[r²SCAN] Pb2BeSnTe4 in P2/m: mean distance from the Be site to its 6 nearest neighbours = 2.888 Å
[HSE06] Pb₃Be₂S₅ in C2/m, #12: mean distance from the Be site to its 6 nearest neighbours = 2.548 Å